Sn₃TiS₄Te₄ (C2) | OFR2 | calculated bandgap energy 0.0 eV
AlAsSe (P21/m) | rev-vdW-DF2 | calculated bandgap energy 0.9 eV